{"compound": "Ga2AlN3 (100) surface", "space_group": "Cmc21", "system": "4.7 Å slab", "method": "DFT-PBEsol", "electron affinity χ [eV]": 4.08}
{"compound": "indium niobate (InNbO4)", "space_group": "C2/m", "system": "(001) slab, 13.3 Å slab", "method": "r2SCAN+rVV10", "electron affinity χ [eV]": 5.23}
{"compound": "Ba2MgAsSb", "space_group": "Cmc21", "system": "(100) surface, 9.5 Å film", "method": "DFT-PBEsol", "electron affinity χ [eV]": 2.79}
{"compound": "Zr2N2Se (10-11) surface", "space_group": "P63/mmc", "system": "9.2 Å slab", "method": "DFT-PBEsol", "electron affinity χ [eV]": 4.60}
{"compound": "AlSiO3", "system": "slab model of the (10-10) surface, roughly 8 angstroms thick, using the ordered phase's crystallographic axes, outermost oxygen atoms replaced by selenium", "method": "N12-SX", "electron affinity χ [eV]": 2.11}
{"compound": "Cd4MgSeTe4 (010) surface", "space_group": "Cm", "system": "4.5 Å slab", "method": "DFT-HSE06", "electron affinity χ [eV]": 3.18}
{"compound": "Sn4AuRb3 (100) surface", "space_group": "Pmmn", "system": "7.1 Å slab", "method": "DFT-r2SCAN", "electron affinity χ [eV]": 1.94}
{"compound": "anatase titania (101) surface", "space_group": "I41/amd", "system": "14.0 Å slab", "lab value": "TiO2 (anatase, I41/amd): electron affinity = 4.1 eV (conduction band minimum relative to vacuum)", "method": "HSE12s", "electron affinity χ [eV]": 4.47}
{"compound": "Te2Se", "system": "2D sheet", "method": "DFT-r2SCAN", "remark": "doubtful", "electron affinity χ [eV]": 4.99}
{"compound": "Cd3HgSeTe3", "space_group": "Cm", "system": "(010) surface, 6.8 Å film", "method": "DFT-PBEsol", "electron affinity χ [eV]": 4.03}
{"compound": "ilmenite-type ZnSnO3", "space_group": "R-3", "system": "(10-11) surface, 8.7 Å film", "method": "vdW-DF-C09", "electron affinity χ [eV]": 5.34}
{"compound": "Al2CaTe4 (100) surface", "space_group": "P4/nbm", "system": "12.0 Å slab", "method": "r2SCAN+D4", "electron affinity χ [eV]": 3.79}
{"compound": "MgCdZnTe3", "space_group": "Imm2", "system": "(010) surface, 4.5 Å film", "method": "DFT (LDA)", "electron affinity χ [eV]": 3.40}
{"compound": "AuRbCsCl (11-20) surface", "space_group": "R3m", "system": "14.4 Å slab", "method": "sX-LDA", "electron affinity χ [eV]": 2.09}
{"compound": "PbAg2Br4 (110) surface", "space_group": "C2/m", "system": "8.5 Å slab", "method": "DFT-r2SCAN", "electron affinity χ [eV]": 3.27}
{"compound": "Al4GaP2As3 (11-20) surface", "space_group": "R3m", "system": "5.9 Å slab", "method": "r2SCAN+SOC", "electron affinity χ [eV]": 4.96}